{"formula": "monoclinic Ga8Pt2Ir", "sg": "C2/m", "case": "193Ir Mössbauer resonance", "xc": "r2SCAN", "isomer shift against Ir metal (Ir) [mm/s]": -0.57}
{"formula": "orthorhombic BaAs", "sg": "Immm", "xc": "HSE06", "theoretical least direct gap [eV]": 1.19, "theoretical band gap with spin-orbit coupling [eV]": 0.74}